DFT results

compound & symmetry & system & functional & result \\
\hline
VSnS4 & - & nanosheet, biaxially strained in plane by -2% & PET-OMat-S (machine-learned potential) & strain energy E_s 8.090 meV atom⁻¹; mean in-plane 2D stress (positive = tensile) -1.853 N/m \\
NaRu3Si2 & #191 & - & PET-OMat-S (machine-learned potential) & Hill-averaged shear modulus G_H 54.32 GPa; VRH-averaged elastic modulus E 145.3 GPa; elastic stiffness constant C11 178.1 GPa; elastic stiffness constant C12 115.3 GPa; elastic stiffness constant C13 130.0 GPa; elastic stiffness constant C33 269.1 GPa \\
InGaN2 & #31 & under biaxial strain of +2% in the (001) plane & GFN1-xTB (tight binding) & V/N 15.3 Å3/atom \\
HfZr3O8 & #115 & - & MACE-MPA-0 (machine-learned potential) & V/N 11.6 Å3/atom \\
SrC2N2S2 & #15 & under biaxial strain of -3% in the (001) plane & GLLB-SC & hole eff. mass (directional harmonic avg.) 1.990 m0 \\
HoVB4 & #55 & - & DFT-PBE & cell length a 5.992 Å; b 11.60 Å; c-axis lattice parameter 3.432 Å \\
In3TeSeS & #8 & under biaxial strain of -1% in the (100) plane & PBE+D3(BJ) & hole eff. mass (directional harmonic avg.) 0.214 m0; strain energy E_s 0.956 meV atom⁻¹; average in-plane stress (σ_xx + σ_yy)/2 (tensile > 0) -0.512 GPa \\
CsRbO & #216 & (001) in-plane biaxial strain of -1.5%, no out-of-plane cell relaxation & HSE06@PBE & calculated energy band gap 3.18 eV \\
TaNb3As2P2 & Pmm2 & - & PET-MAD-S 1.6 (machine-learned potential) & ΔE_f -0.90 eV per atom \\
K2PdC2 & #164 & - & PBEsol+SOC & m_e* 0.37 m0 \\
V3Mn & #65 & ε_[001] = -1.2%, uniaxial & DFT-PBE & cell length a 2.938 Å; b 4.263 Å; c-axis lattice parameter 8.044 Å; density ρ 6.849 g/cm3; nearest-neighbor distance averaged over all atoms 2.451 Å; shortest center-to-vertex distance in the Mn coordination polyhedron 2.410 Å \\
ZrHfO4 & #4 & in the ZrTiO4 lattice & DFT-PBE & calculated minimum direct band gap 4.003 eV \\
PtNi4 & #12 & ferromagnetic & DFT-PBEsol & magnetic moment 0.58 μB/atom \\
GeCSi2O8 & #5 & - & revPBE & hole eff. mass (directional harmonic avg.) 2.945 m0 \\
ReMoS2Se2 & #156 & - & DFT (LDA) & ΔE_f -0.61 eV per atom \\
BaCaAsI & #25 & - & DFT-PBE & calculated minimum direct band gap 1.033 eV \\